Simulation summary

crystal & space group & system & method & remark & result \\
\hline
Si vacancy near the interface of nitrided SiO2 on Si(110) & - & site with 4 bonded Si neighbours, 8.4 Å into Si from interface 1 & TASK & one site in one model; one charge is only metastable; the same calculation in HSE06 missed its lab check & ε(+2/+1) − E$_{VBM}$, Si -0.37 eV; ε(+1/0) − E$_{VBM}$, Si -0.15 eV \\
nickel & Fm$\bar{3}$m & type A step (close-packed edge, {100}-type riser) between (111) terraces, 10-fold coordinated Ni atom (neighbors within 2.94 Å) on the stepped (223) surface with 9.9 Å wide terraces and unreconstructed single-layer steps & PBEsol & - & atomic shift from the bulk-truncated position perpendicular to the vicinal plane (positive toward the vacuum) 0.06 Å; average change from bulk in the lengths of bonds to neighboring atoms 0.0 %; occupied d-band center relative to the Fermi level -1.87 eV; magnetic moment on the atom 0.67 μ_B \\
interstitial H near the interface of HfO2 on Ge(001) & - & 3.8 Å into the amorphous HfO2 from interface 1, the upper (001) face of Ge against HfO2, bonded to 1 O at charge +1, bonded to 3 Hf at charge -1 & HISS & one site in one model; includes a wider rearrangement of the stack; its rebonding leaves an atom further out short of a bond; its depth differs with its charge; the same calculation in HSE06 missed its lab check & effective electron correlation energy, U_eff, of the defect in charge state 0 -2.26 eV \\
eighth intermediate in the aqueous oxidation of the Ge-Si bond of Ge(OH)3-SiH3 (a cluster model of SiGe) by peracetic acid with HF & - & 3 further explicit waters, etchant at 1 mol/L, its parts already together, multistep oxidation; at this point: with the bond broken and nothing in its place & B3LYP-D4/C-PCM & - & germanium–silicon separation along the bond to the leaving group 4.226 Å \\
Mg_2 on clean Si(100)-p(2×2) with buckled dimers & - & most stable structure located, not reacted with the substrate & PBEsol & the same calculation in r2SCAN+rVV10 missed its lab check; may include a change of the surface itself & E$_b$ = [n E$_{adatom}$/slab − E$_{cluster}$/slab − (n − 1) E$_{slab}$]/n -0.03 eV; E$_{detach}$ (one atom to an isolated adatom) -0.07 eV \\
bilayer of a-HfO$_2$ on top of a-In$_3$GaZn$_2$O$_8$ & - & Zn atom (bonded to 3 O at 2.01 to 2.15 Å and 1 In at 2.65 Å; 1.7 Å from the defect's centre; 0.1 Å into the amorphous In3GaZn2O8 from the interface) at an O vacancy (charge 0; 0.4 Å into the amorphous HfO2 from the interface) in a stack & HSE06 ΔSCF & atoms' shifts narrowly missed their lab check; one small model of the interface & Zn 2p core-level shift with respect to the mean binding energy in the interior of a-In$_3$GaZn$_2$O$_8$ without the defect -0.11 eV \\
clean ($\bar{1}$11) face of ZrO$_2$ in the monoclinic phase & - & C atom (bonded to 2 H, C and Ga, and to Zr of the surface) of intact adsorbed GaEt3, at a coverage of 0.75/nm² & PBEsol ΔSCF on r²SCAN+rVV10 geometries & its lab check passed, but had no case like this & C 1s binding energy (referenced to the vacuum level of the adsorbate-free surface, calibrated to one measured line) 288.70 eV \\
gaseous Zn(OH)(acac) & - & name: (acetylacetonato)(hydroxo)zinc & G0W0@ωB97X-D3(BJ)//ωB97X-D3(BJ) & not checked against measurements & E$_B$ of occupied level 14 (numbered from the HOMO, degenerate levels grouped) 15.9 eV; E$_B$ of occupied level 15 (numbered from the HOMO, degenerate levels grouped) 16.5 eV; E$_B$ of occupied level 16 (numbered from the HOMO, degenerate levels grouped) 16.7 eV; E$_B$ of occupied level 17 (numbered from the HOMO, degenerate levels grouped) 16.9 eV; E$_B$ of occupied level 18 (numbered from the HOMO, degenerate levels grouped) 17.2 eV; E$_B$ of occupied level 19 (numbered from the HOMO, degenerate levels grouped) 17.8 eV \\
Y$_2$O$_3$ glass & - & one triplet O2 molecule & transition-state theory on PBE0-D3(BJ) on r²SCAN+rVV10 geometries & not checked against measurements; a learned potential made the glass; the search can miss sites where the gas takes an electron or reacts; for the intact gas, which may also react with the glass; may be too low, as a cell with no path isn't counted; uncertain by an order of magnitude or more; a real film may be far more permeable; in some cells the gas reacts beyond the saddle, or the gas is partly an ion, which semilocal DFT favours, or some of the gas's spin passes to the glass, or a lower path may be missing, or the top is approximate, as no saddle converged, or counted from a lower form of the glass, or one of the path's saddles is unconfirmed, so the barrier may be too low, or the barrier is only a lower bound for its path & log10 P (P in mol m⁻¹ s⁻¹ Pa⁻¹, dilute gas, 25 °C, median of 3 cells) -67.4; log10 P (P in mol m⁻¹ s⁻¹ Pa⁻¹, dilute gas, 200 °C, median of 3 cells) -48.4; log10 P (P in mol m⁻¹ s⁻¹ Pa⁻¹, dilute gas, 400 °C, median of 3 cells) -38.8 \\
α-cristobalite SiO$_2$(101) surface with a single-silanol density of 4.9 nm⁻² & - & reaction O-Cu(acac)* + HCOOH → O-Cu(O2CH)* + Hacac (co-reactant's ligand exchange; following O-H* + Cu(acac)2 → O-Cu(acac)* + Hacac; the grafted Cu is bonded to one O of the surface), in-plane supercell area 1.63 nm² & ωB97M-V//r²SCAN+rVV10 & r2SCAN+rVV10 missed its lab check on barriers; a higher saddle may lie on the way & E$_a$ (relative to the adsorbed state) 1.09 eV; transition state energy with respect to the isolated reactants 0.07 eV; E$_b$,rev referenced to the adsorbed products 0.29 eV; max(E$_j$ − E$_i$) over all states i and later states j of the reaction path, including the desorbed state 2.09 eV \\
interstitial H in amorphous In-Hf-Zn oxide (In:Hf:Zn = 3:1:2) & - & Fermi level at the conduction band minimum, against ½H2 & r2SCAN & a learned potential made the glass; the activation energy is too high, to judge by measurements on In-Ga-Zn oxides & spread (σ) between samples of the lowest formation energy plus long-range migration barrier, charge +1 0.08 eV \\
4H-SiC (P63mc) with Ti on 6.25% of the Si sites (3.0×10²¹ cm⁻³) & - & periodic array of neutral dopants, site beside 4 C (quasi-cubic), at the undoped r2SCAN lattice, site symmetry 3m, no spin-orbit coupling & HSE06 on r²SCAN geometries & not checked against measurements; another form is close in energy, and other methods may prefer it & band centre of the lowest Ti d band within the conduction band, measured from the valence band maximum 4.09 eV; lower band edge of the lowest Ti d resonance in the conduction band, referenced to the valence band maximum 3.22 eV; maximum energy of the lowest Ti d-derived band within the conduction band above E$_{VBM}$ 5.14 eV; filling of the lowest titanium d level in the conduction band 0.0 %; share on Ti of the lowest Ti d level in the conduction band 60 % \\
a regular As-As bond near the interface of Al2O3 on As-terminated In0.5Ga0.5As(001) & - & 1.2 Å into the In0.5Ga0.5As from interface 2, the lower As-terminated (001) face of In0.5Ga0.5As against Al2O3, total charge 0, reaction: among the atoms of As-As + HF, a step that breaks As-H, As-As and Al-F and forms As-As, As-H, Al-O, Al-F, O-Al and Al-F & r²SCAN+rVV10 & one path at one site in one model; a more direct path may be much lower; not checked against measurements & forward activation energy 1.18 eV; E$_a$,rev 2.14 eV \\
gas-phase reaction Pt(CH$_3$)$_2$(CO)$_2$ + CH$_3$OH → Pt(CH$_3$O)(CH$_3$)(CO)$_2$ + CH$_4$ & - & - & CCSD(T)//ωB97X-D3(BJ) & the same calculation in ωB97M-V missed its lab check on transition metals' reaction enthalpies & enthalpy of reaction at 298 K -14.5 kJ/mol \\
reaction Si$_2$Cl$_6$* → 2 SiCl$_3$* on Si-terminated CoSi$_2$(111) precovered with 8.1 Cl per nm² & - & slab cell with a surface area of 1.12 nm² & harmonic transition-state theory on optB88-vdW//rev-vdW-DF2 & the same calculation in rev-vdW-DF2 missed its lab check on clean surfaces' barriers; the barrier may be too high, as the path starts above the reactants' lowest state; the layer rearranges into a higher form than its reference, and a lower one may exist; only an estimate, as no saddle converged; may be too fast, as any rise to the separated fragments isn't counted; further bonds break past the saddle & log₁₀ of the reaction probability per gas-surface collision at 300 °C, without blocking by the layer -52.6 \\
reaction AlH3(N(CH3)3)* → AlH3* + N(CH3)3* on Al-terminated Al3Ta(110) precovered with 7.2 Br per nm² & - & slab cell with a surface area of 1.4 nm² & harmonic transition-state theory on r²SCAN+rVV10//rev-vdW-DF2 & the same calculation in rev-vdW-DF2 missed its lab check on clean surfaces' barriers; the surface itself rearranges; the layer has a lower arrangement that the search missed; may include a further rebuilding of the surface; the saddle is mainly another motion than the bond's breaking; may be too fast, as any rise to the separated fragments isn't counted & base-10 logarithm of the forward reaction rate constant in s⁻¹ at 200 °C 4.9; base-10 logarithm of the forward reaction rate constant in s⁻¹ at 300 °C 6.3; base-10 logarithm of the forward reaction rate constant in s⁻¹ at 400 °C 7.3 \\
one F atom replacing one O atom in amorphous In-Ga-Zn oxide (In:Ga:Zn atomic ratio 5:1:6) & - & O site, original bond lengths Zn–O 2.02 Å, In–O 2.14 Å, Zn–O 2.24 Å, In–O 2.36 Å & HISS & a learned potential made the glass; not checked against measurements; one site in one model & Fermi level, counted upwards from the conduction band minimum, at which the ion takes two electrons and parts into a neutral O vacancy and a distant ion (charge +1) 0.40 eV \\
hafnium oxide & Pca2$_1$ & aluminum-tantalum pair (AlHf–TaHf), charge -1, spin 1/2, about C1 symmetry, nucleus: Al with 6 O at 1.89 to 2.10 Å, part of the defect, 3.73 Å from the atom with the most spin & PBEsol on HSE06 geometries & the electron may be partly the host's own; the isotropic part lacks core polarization & ²⁷Al Fermi contact coupling A$_{iso}$ 1.19 MHz; ²⁷Al anisotropic hyperfine constant b (A∥ = a + 2b) 0.35 MHz \\
CdMg$_3$Te$_4$ & P$\bar{4}$3m & bismuth at the cadmium position (BiCd), ordered phase of the alloy & HSE06 & - & zero-phonon line energy E$_{ZPL}$ for capture of a hole by the defect with charge 0 1.84 eV; lattice relaxation energy for hole capture by the 0 charge state 0.85 eV; ⟨ħω⟩ (h⁺ capture, initial q = 0) 13 meV; HR factor S, lower limit (h⁺ capture, charge state 0) 65.8; classical barrier height E$_b$ for nonradiative h⁺ capture at q = 0 0.29 eV; PL band maximum ħω_max for radiative capture of a VBM hole in charge state 0 0.99 eV \\
aqueous H$_2$O$_2$ with NH$_3$ oxidizing the Ge-Ge bond of the germanium model cluster GeH(GeH$_3$)(OH)-GeH$_3$ & - & 3 additional explicit water molecules, 1 M preassociated etchant, single-step oxidation & r²SCAN-D4/SMD//B3LYP-D4 & this method missed its lab check & Gibbs free energy of the reactant complex relative to the separated reactants at 25 °C 17.8 kJ/mol; free-energy barrier relative to infinitely separated reactants, 2 Ge-O bonds form, Ge-Ge breaks, O-O breaks, H transfer, 25 °C 68.7 kJ/mol; relative free energy of the product complex (PC) at 25 °C, with the sum of the isolated reactants set to zero -342.9 kJ/mol \\
bare (110) face of GaAs & - & N atom (in C2H6N; bonded to 2 C, and to Ga of the surface) of the adsorbed product of the step Ti(NMe2)4 → Ti(NMe2)3* + NMe2*, at a coverage of 0.74/nm² & r²SCAN on r²SCAN+rVV10 geometries & the product may have lower forms & ground-state q$_{Bader}$(N) -1.29 e; Bader charge of N with the core hole (hole charge included) -1.21 e; increase in the adsorbate's Bader electron population with the core hole (an overestimate of the charge transfer) 0.29 \\
ZnSe (F-43m) with Ga on 1.56% of the Zn sites (3.4×10²⁰ cm⁻³) & - & periodic array of neutral dopants, at the undoped r2SCAN lattice, site symmetry -43m & r2SCAN & not checked against measurements & mean radius R$_1$ of the first coordination shell of Ga 2.498 Å; displacement of the Ga atom from its ideal lattice site 0.00 Å; average first-shell distance around the replaced atom in the undoped lattice 2.454 Å \\
a Ge dangling bond (backed by two Si and one Ge) near the interface of SiO2 on relaxed Si0.5Ge0.5(001) & - & 0.5 Å into the Si0.5Ge0.5 from interface 2, total charge 0, reaction: Ge• + H2O → Ge-OH + H & r2SCAN & one path at one site in one model; the released atom ends up bonded, not free; not checked against measurements & E$_{IS}$ − E(DB⁰) − E(H$_2$O, gas) -0.20 eV; apparent reaction barrier measured from the isolated neutral dangling bond and gaseous H$_2$O 0.98 eV; E$_{FS}$ relative to neutral DB + H$_2$O(g) 0.12 eV \\
InGaZnO$_4$ glass & - & reaction Zn-O + HBr → Zn-Br + H-O of one molecule with one Zn-O bond, one representative bond, r = 1.98 Å, attacked atom Zn (neighbors O ×4), leaving atom O (neighbors Zn ×3, In ×1, angles to the bond 86°/109°/114°) & PBE0-D3(BJ) on r²SCAN+rVV10 geometries & a learned potential made the glass; the molecule falls apart with no barrier; the attacked bond doesn't fully break & calculated zone-centre energy gap of the cell at the product geometry 3.11 eV \\
the reaction WO2Cl2(g) + 3 SiH4(g) → W(s) + SiCl2(g) + 2 SiO(g) + 6 H2(g) & - & - & optB88-vdW//rev-vdW-DF2 & this method missed its lab check, putting depositions too far uphill & electronic contribution to the reaction energy 3.35 eV; Gibbs free energy change at 200 °C for gaseous reactants and products each at 1 bar 0.09 eV; Gibbs free energy change at 300 °C for gaseous reactants and products each at 1 bar -0.53 eV; Gibbs free energy change at 400 °C for gaseous reactants and products each at 1 bar -1.16 eV \\
gaseous In(CH3CH2O) & - & - & ωB97X-D3(BJ) & - & dipole moment μ 1.59 D \\
amorphous SiOₓ with x = 1.5 (modelled as Si44O66) & - & reaction Si-Si + HCl → Si-Cl + H-Si of one molecule with one Si-Si bond, at one 2.42 Å bond picked for a low product, with the attacked Si bonded to 2 O and 2 Si, and the leaving Si to 2 O and 2 Si at angles of 102°, 111° and 117° to the bond & rev-vdW-DF2 on r²SCAN+rVV10 geometries & the same calculation in r2SCAN+rVV10 missed its lab check on reaction energies; the glass is a bond-switching model & E(product) − E(empty glass) − E(free molecule) -0.95 eV \\
surface reaction IrCl(CO)$_3$_ads → IrCl(CO)$_2$_ads + CO_ads on Ir(111) with a Zn precoverage of 15.5 × 10¹⁴ atoms/cm² & - & slab cell with a surface area of 1.03 nm² & harmonic transition-state theory on r²SCAN+rVV10//rev-vdW-DF2 & the same calculation in rev-vdW-DF2 missed its lab check on clean surfaces' barriers; it may split as it lands; the barrier may be too high, as the path starts above the reactants' lowest state; the path may rise further; only an estimate, as no saddle converged; may be too fast, as any rise to the separated fragments isn't counted; further bonds break past the saddle & base-10 logarithm of the forward reaction rate constant in s⁻¹ at 200 °C -4.6; base-10 logarithm of the forward reaction rate constant in s⁻¹ at 300 °C -1.5; base-10 logarithm of the forward reaction rate constant in s⁻¹ at 400 °C 0.6 \\
anatase TiO2 & I41/amd & N on O's site, net spin 0 μB at charge +7 and 1 μB at charge +6 & HISS & it has rearranged away from the named sites; the same atoms are lower as another defect; one charge is never the lowest (negative U); an unsure charge correction & configuration-coordinate difference ΔQ between the q = +7 and q = +6 equilibrium geometries 4.46 amu^½ Å; largest atom displacement on changing charge state, +7/+6 0.55 Å \\
HZO & Pc & fluorine-nitrogen pair (FO–NO), polar orthorhombic phase, Hf and Zr in alternate (001) planes, charge +1, spin 1/2, on the O site with 1 Hf and 2 Zr at a mean 2.11 Å and the O site with 2 Hf and 1 Zr at a mean 2.11 Å, about C1 symmetry, nucleus: Hf with 1 N at 2.11 Å and 6 O at 2.12 to 2.23 Å, 2.11 Å from the atom with the most spin & PBEsol on HSE06 geometries & this charge is never the stable one; the isotropic part lacks core polarization & ¹⁷⁷Hf Fermi contact hyperfine interaction -20.8 MHz; dipolar ¹⁷⁷Hf hyperfine coupling constant T (A∥ = a$_{iso}$ + 2T) 0.48 MHz \\
amorphous In-Ga oxide (In:Ga = 3:1) & - & O atom (bonded to 2 In and 1 Ga; 2.25 Å from the defect) at an O vacancy holding one H (charge -1; as H on metal; the missing O was bonded to 3 In and 1 Ga; nearest metals In at 1.9 Å, In at 2.0 Å, Ga at 2.1 Å, In at 2.7 Å and Ga at 3.7 Å) & r2SCAN & not checked against measurements; a learned potential made the glass; it may ionize in a larger cell; metals trap two of the electrons, and in HSE06 such forms are almost never as stable as charge +1; without the cell's charged background, about 0.2 eV higher per unit of positive charge; with the core hole its sign may differ & initial-state O 1s core-level binding energy shift relative to the O average in the defect-free film 0.07 eV; change in the atom's initial-state O 1s binding energy on introducing the defect 0.13 eV \\
single Nb atom on freestanding monolayer 1H-WS$_2$ with an O_S substitutional defect in the upper face & - & - & HSE06+rVV10 on r²SCAN+rVV10 geometries & the same calculation in r2SCAN+rVV10 missed its lab check & penetration transition-state energy vs. free atom 0.32 eV; transition-state energy for passing through the sheet, relative to an adatom on the pristine sheet 2.42 eV \\